{"formula": "HfNbS4", "case": "2D form, uniaxial strain ε_xx = -1.2%, x ∥ shortest lattice vector", "xc": "DFT (PBEsol)", "calculated band gap [eV]": 0.00}
{"formula": "HfZr2TaMo2", "sg": "Imm2", "case": "(001) in-plane biaxial strain of -1.5%", "xc": "DFT (PBEsol)", "volume [Å³/atom]": 18.7}
{"formula": "AgAlTe2", "sg": "I-42d", "case": "+1.6% biaxial strain in the (001) plane", "xc": "DFT (PBE)", "lowest optical phonon at the zone centre (negative if imaginary) [cm⁻¹]": 31.20}
{"formula": "SnGeS4", "case": "2D form, uniaxially strained in-plane by +2%, normal to a shortest lattice vector", "xc": "HSEsol", "calculated smallest direct gap [eV]": 1.989}
{"formula": "TiNbN2", "sg": "P4/mmm", "case": "(110) in-plane biaxial strain of +1.6%", "xc": "DFT (PBEsol)", "volume [Å³/atom]": 10.2}
{"formula": "Li2NbSe2", "sg": "P-4m2", "case": "P-4m2 ordering, 33% unlike pairs", "xc": "r2SCAN meta-GGA", "density of states within about 0.4 eV of the Fermi level [states/eV per atom]": 0.740, "energy relative to the P-4m2 order with 67% unlike pairs [meV/atom]": 15.78}
{"formula": "Zr2TiVSi4", "sg": "Pmm2", "case": "at a pressure of 6 GPa", "xc": "AM05", "volume [Å³/atom]": 15.2}
{"formula": "BiSbTe3", "sg": "R3m", "case": "(0001) in-plane biaxial strain of -0.75%", "xc": "CHGNet 0.3.0+D3(BJ) (machine-learned potential)", "lowest optical phonon at the zone centre (negative if imaginary) [cm⁻¹]": 21.54}
{"formula": "HgZnTe2", "sg": "P-4m2", "case": "-2.25% uniaxial strain along [110], other dimensions held", "xc": "DFT (PBEsol)", "lowest optical phonon at the zone centre (negative if imaginary) [cm⁻¹]": 29.00}
{"formula": "AuPbAlAs2", "sg": "Pmmm", "xc": "PBE+D3(BJ)", "density of states within about 0.2 eV of the Fermi level [states/eV per atom]": 0.356}
{"formula": "HfZr3O8", "sg": "P1", "case": "(001) in-plane biaxial strain of -4.5%", "xc": "HSE06@PBE", "calculated band gap [eV]": 5.95}
{"formula": "SnPbSi2O8", "sg": "Pm", "xc": "TPSS", "remark": "doubtful: it includes the strain energy of another functional's geometry", "energy of formation [eV/atom]": -1.83}
{"formula": "Ir4SiGe", "sg": "P-6m2", "xc": "optB86b-vdW", "density of states within about 0.2 eV of the Fermi level [states/eV per atom]": 0.492}
{"formula": "In2GaAs3", "sg": "Imm2", "case": "on the lattice of In2GaP3", "xc": "DFT (PBE)", "lowest optical phonon at the zone centre (negative if imaginary) [cm⁻¹]": 42.26}
{"formula": "Hf2ZrNbO8", "sg": "Pmm2", "case": "ε_biax = +2% in the (001) plane, all other strains zero", "xc": "revPBE", "remark": "doubtful: the average over energy may be far from the value at the Fermi level itself, and can even change the other way", "density of states within about 0.4 eV of the Fermi level [states/eV per atom]": 0.250}
{"formula": "ilmenite-type MnSnO3", "case": "uniaxial strain ∥ [1-100]: +1.5%", "xc": "DFT-LDA", "net moment [μB/atom]": 0.00}